DFT results

* gas-phase ion-pair formation e⁻ + SiMe2(OtBu) → SiMe(OtBu)⁺ + CH3⁻ + e⁻: r2SCAN-D4//ωB97X-D3(BJ) (remark: not checked against measurements) thermodynamic energy threshold E$_{thr}$ at 0 K 9.74 eV
* amorphous SiO2 with 4.1 Si-CH3 per nm², recoil ejection of O from the surface, kick along the outward normal to the O atom, which has 2 O-Si bonds to the surface and lies 1.86 Å below the highest atom, 1.45 nm² cell at 0 K, one trajectory after a recoil of 10.5 eV: r2SCAN molecular dynamics (remark: a learned potential made the glass) instantaneous E$_{k}$ of O in the surface-normal direction at 4.95 fs 8.29 eV, instantaneous E$_{k}$ of O in the surface-normal direction at 11.02 fs 4.46 eV, instantaneous E$_{k}$ of O in the surface-normal direction at 19.48 fs 1.71 eV, instantaneous E$_{k}$ of O in the surface-normal direction at 31.48 fs 1.01 eV, instantaneous E$_{k}$ of O in the surface-normal direction at 47.98 fs 0.64 eV, instantaneous E$_{k}$ of O in the surface-normal direction at 65.98 fs 0.52 eV
* pseudomorphic Mo/Ir(100), θ = 1 ML: r2SCAN+rVV10 work function Φ 4.95 eV, shortest interfacial bond length to substrate Ir 2.70 angstrom, net atomic charge from Bader analysis, per first-layer atom 0.41 e, magnitude of the topmost atomic layer's Hirshfeld magnetic moment per atom (spin only) 0.00 Bohr magnetons, d-band center of the topmost atomic layer (E$_{F}$ = 0) -0.26 eV
* gas-phase ion-pair formation e⁻ + MoCpBr2 → MoCpBr⁺ + Br⁻ + e⁻: ωB97M-V//ωB97X-D3(BJ) (remark: not checked against measurements) thermodynamic energy threshold E$_{thr}$ at 0 K 6.66 eV
* amorphous InZnO_x (In/Zn = 2/1), O atom (bonded to 3 In and 1 Zn; to 2 In and 1 Zn without the defect; 3.38 Å from the defect) at interstitial H (charge +1; as a hydroxyl; nearest metals In at 2.6 Å, Zn at 2.6 Å, In at 2.7 Å, In at 3.1 Å and In at 3.2 Å): HSE06 on r2SCAN geometries (remark: such values missed their lab check; a learned potential made the glass; includes a lasting rearrangement of the glass) ¹⁷O quadrupole coupling constant (C_Q) -3.30 MHz
* the gas-phase reaction PH2(SMe) → PH2 + SMe: r2SCAN-D4//PBE0-D3(BJ) (remark: not checked against measurements) BDE_298 255.5 kJ mol⁻¹
* isolated Cu atom on Rh(111) precovered with 1/4 monolayer of Cl: GGA-PBEsol (remark: the same calculation in r2SCAN+rVV10 missed its lab check on metal adatoms; the added element's arrangement is assumed; one such structure, met by chance) adsorption energy relative to the gas-phase atom after incorporation into or restructuring of the surface -3.260 eV
* AlN(10$\bar{1}$0) surface carrying 13.0 adsorbed chlorine atoms per nm², with no adsorbates beforehand, 0.93 nm^2 surface supercell: r2SCAN+rVV10 (remark: a rebuilt layer, which a real surface needn't reach) mean net atomic charge (Bader) before modification, surface N that gains 1 added Cl neighbors -2.42 e, avg. Bader partial charge, surface N carrying 1 added Cl, after modification -1.68 e, avg. N-Al back bond length, surface before modification, intact bonds, surface N with 1 added Cl 1.804 angstrom, mean d(N–Al) of intact back bonds, post-modification, surface N with 1 added Cl 1.917 angstrom
* CCCHO(a) → CHCC(a) + O(a) on the Mo(111) facet: optB88-vdW//rev-vdW-DF2 (remark: the same calculation in rev-vdW-DF2 missed its lab check) E$_{TS}$ − E$_{IS}$, with the adsorbed reactant as initial state 0.43 eV
* monoclinic HfO2(001) on amorphous SiO2, Si atom (bonded to 4 O at 1.59 to 1.69 Å; 5.5 Å from the defect's centre; 1.2 Å into the amorphous SiO2 from the interface) at interstitial H (charge +1; 0.4 Å into the amorphous SiO2 from the interface) in a stack: HSE06 (remark: one small model of the interface) ground-state Si partial charge from intrinsic atomic orbitals 1.80 e
* reaction Ru(dmpd)2* → Ru(dmpd)* + dmpd* on Ru(10-15), dmpd: 2,4-dimethylpentadienyl: optB88-vdW//rev-vdW-DF2 (remark: the same calculation in rev-vdW-DF2 missed its lab check; DFT didn't follow the whole path) E$_{TS}$ − E$_{IS}$, with the adsorbed reactant as initial state 0.15 eV, E$_{a}$,app (from the gas-phase reactant) -4.28 eV
* P42/nmc tetragonal Hf$_{0.5}$Zr$_{0.5}$O$_{2}$ containing 6.25% lanthanum and 6.25% tantalum on the metal sites, zero pressure, one Hf$_{14}$Zr$_{14}$La$_{2}$Ta$_{2}$O$_{64}$ SQS: HSE06 on r2SCAN+rVV10 geometries (remark: not checked against measurements) E$_{HOMO}$ − E$_{HOMO}$(polar Pca2_1 phase), anion-aligned -0.13 eV, E$_{CBM}$ − E$_{CBM}$(polar Pca21 phase), aligned at the anions 0.06 eV
* SiHOC(CH$_{3}$)(CHC(CH$_{3}$)(O)) surface species on Ni/Si-terminated NiSi(111): rev-vdW-DF2 r(Si–H) within the adsorbate 1.50 angstrom
* pseudomorphic W/Pd(110): RPBE (remark: the same calculation in r2SCAN+rVV10 missed its lab check on wetting; the slab's magnetism may be an artefact) overlayer-to-subsurface energy difference per atom, E$_{sub}$ − E$_{surf}$, for the first ML capped by one substrate layer -1.23 eV
* [Ru(NO$_{3}$)$_{3}$(H$_{2}$O)$_{3}$] in water, octahedral, doublet, ligand bound by 3 O; ligand, in any protonation state: nitrate: B3LYP-D4/C-PCM with no outer waters shortest Ru–O_lig distance 2.011 angstrom, longest bond length from Ru to the ligand's O 2.023 Å, d$_{min}$(Ru–OH2) 2.059 angstrom, longest Ru–water bond distance 2.096 angstrom
* monoclinic Ga$_{2}$O$_{3}$, N–vacancy defect pair (N$_\text{O}$–v$_\text{O}$), charge +2, spin 1/2, on the O site with 4 Ga at a mean 2.01 Å and the O site with 3 Ga at a mean 1.87 Å, about C1 symmetry, nucleus: Ga with 4 O at 1.83 to 1.87 Å, 3.33 Å from the atom with the most spin: HSE06 (remark: the isotropic part lacks core polarization) principal value of A(⁶⁹Ga) closest to zero -6.48 MHz, ⁶⁹Ga principal hyperfine coupling constant (second largest in magnitude) -7.70 MHz, ⁶⁹Ga A-tensor eigenvalue of largest magnitude -7.82 MHz